First-principles data

When NaAgLiRhH$_6$ (space group P3m1, trigonal) is calculated with r2SCAN, the hole mass (harmonic mean over directions) is 0.792 m_e and the highest zone-centre vibration of the computed cell is 1911 cm⁻¹.
When MgHgZnCdTe$_4$ (space group Cm, monoclinic) is calculated with LDA, the hole mass (harmonic mean over directions) is 0.235 m_e and the energy of mixing from MgHgZn2Te4 and MgHgCd2Te4 in the Cm structure is 4.498 meV/atom.
When ScBiSe$_2$Cl$_2$ (space group Cm, monoclinic) is calculated with r2SCAN+D3(BJ)-ATM, the hole mass (harmonic mean over directions) is 3.148 m_e and the energy of mixing from BiSeCl and ScSeCl in the P63mc structure is -25.49 meV/atom.
We ran LAK on B$_2$NP (space group I-42d, tetragonal) and found that its hole mass (harmonic mean over directions) is 0.914 m_e.
We ran rVV10 on SrPb$_2$O$_2$Br$_2$ (space group C2/m, monoclinic) (remark: doubtful) and found that its hole mass (harmonic mean over directions) is 1.730 m_e.
When GaAl$_3$As$_3$Sb (space group Cm, monoclinic) is calculated with r2SCAN, the hole mass (harmonic mean over directions) is 0.216 m_e.
We ran PBEsol on Sc2GaAl3P6 (space group P31m) and found that its hole mass (harmonic mean over directions) is 3.276 m_e, its shear modulus (Hill average) is 21.52 GPa, its Young's modulus (Hill average) is 59.06 GPa, its elastic constant C11 is 109.6 GPa, its elastic constant C12 is 63.26 GPa and its elastic constant C13 is 61.40 GPa.
When CsLi$_2$ScBr$_6$ (space group R-3, rhombohedral) is calculated with r2SCAN (remark: doubtful), the hole mass (harmonic mean over directions) is 1.169 m_e.